1. Cd2SeS [P3m1], electrons: r²SCAN + SOC Seebeck coefficient α for a doping density of 1e+18/cm³ at 900 K -386 μV/K, Seebeck coefficient α for a doping density of 1e+19/cm³ at 900 K -200 μV/K, Seebeck coefficient α for a doping density of 1e+20/cm³ at 900 K -71 μV/K